DFT results

Q: What does r2SCAN+rVV10 give for a surface Mo atom (bonded to O and 10 Mo, and to N of the adsorbate; 1.0 Å below the adsorbate-free surface's top heavy atom; one of 2 alike) beside intact adsorbed ZrCp(NMe2)3 on O(2×1)/Mo(110) with threefold-hollow adsorption at θ_O = 0.5 (coverage = 0.89/nm2) (remark: at best metastable, as a reacted form is lower)?
A: The bond length Mo-O is 2.15 Å, the shortest bond length Mo-Mo is 2.56 Å, the longest bond length Mo-Mo is 3.30 Å and the bond length Mo-N (to the adsorbate) is 2.39 Å.